Formula  Space group  Method  Remark  Energy relative to the P6/mmm order with 67% unlike pairs [meV/atom]
AuNi3Sn2  P3m1  PBEsol  doubtful  -27.01